Computed values

formula	space group	case	functional	result
C₃N₆Sc₂	R-3c, #167	600 K	r2SCAN meta-GGA	median phonon MFP for thermal transport 16 nm; median τ_ph (heat carriers) 4.5 ps
Dy₂O₁₄S₂Te₂Zn	P-1, #2	300 K	r2SCAN meta-GGA	median phonon MFP for thermal transport 19 nm; median τ_ph (heat carriers) 7.8 ps
A-site-ordered perovskite CaCu₃Mn₄O₁₂	-	600 K	r2SCAN+U	median phonon MFP for thermal transport 30 nm; median τ_ph (heat carriers) 6.2 ps
α-NaO₃V	-	300 K	r2SCAN meta-GGA	median phonon MFP for thermal transport 4.2 nm; median τ_ph (heat carriers) 1.1 ps
B₃Ca₄LiN₆	Im-3m, #229	300 K	r2SCAN meta-GGA	median phonon MFP for thermal transport 11 nm
SiO2	P21/c	at 300 K	r2SCAN meta-GGA	median phonon MFP for thermal transport 4.4 nm; median τ_ph (heat carriers) 1.0 ps
C₂LaLiO₆	C2/c, #15	600 K	r2SCAN meta-GGA	median phonon MFP for thermal transport 8.4 nm; median τ_ph (heat carriers) 2.5 ps
C₂K₂Pd	P-3m1, #164	300 K	r2SCAN meta-GGA	median phonon MFP for thermal transport 15 nm; median τ_ph (heat carriers) 5.0 ps
KBe2B3O7	C2/c	at 600 K	r2SCAN meta-GGA	median phonon MFP for thermal transport 4.5 nm; median τ_ph (heat carriers) 1.7 ps
Ba₂CaN₄W	Fddd, #70	300 K	r2SCAN meta-GGA	median phonon MFP for thermal transport 1.4 nm; median phonon group velocity (heat-carrying modes) 1.7 km s⁻¹; median τ_ph (heat carriers) 1.3 ps
B₄Ba₂O₁₁Sc₂	C2/c, #15	300 K	r2SCAN meta-GGA	median phonon MFP for thermal transport 9.2 nm; median τ_ph (heat carriers) 4.7 ps
Li₂C₂N₈·2H₂O	P-1, #2	300 K	r2SCAN+rVV10	median phonon MFP for thermal transport 28 nm; median τ_ph (heat carriers) 7.5 ps